amorphous InGaZnO₄ with a low mass density of 5.24 g cm⁻³, Zn atom (bonded to 4 O; 3.39 Å from the defect) at interstitial H (charge -1; as H on metal; nearest metals Ga at 1.6 Å, Ga at 1.8 Å, Ga at 2.6 Å, Zn at 2.7 Å and Zn at 3.4 Å) by LAK on r2SCAN geometries (remark: such values missed their lab check; a learned potential made the glass; usually not the lowest form at this charge) → C_Q (e²qQ/h) of ⁶⁷Zn -9.1 MHz